1. Fe4Ir [I4/m, tetragonal]: MS1 computed bandgap energy 0.00 eV
2. Au5Zn4Ge [P4/mmm, tetragonal]: DFT-LDA computed bandgap energy 0.00 eV
3. Ti2ZnN MAX phase, +3.38% shear strain between [0001] and [11-20]: vdW-DF computed bandgap energy 0.00 eV
4. CaAg2Si2 [I4/mmm, tetragonal], -1.2% biaxial strain in the (100) plane: vdW-DF-C09 computed bandgap energy 0.00 eV
5. Ag4NpO5 [I4/m]: HSE06 hybrid DFT computed bandgap energy 0.00 eV
6. Co7Ni5 [Pmm2, orthorhombic], +2% uniaxial strain along [001]: HISS computed bandgap energy 0.00 eV
7. LiSeAsS [Cm, monoclinic], +1% biaxial strain in the (100) plane: MN12-SX computed bandgap energy 1.08 eV
8. Hf2Ti4NiSb [Pm, monoclinic], +1.6% biaxial strain in the (100) plane, other dimensions held: HSE06 hybrid DFT computed bandgap energy 0.00 eV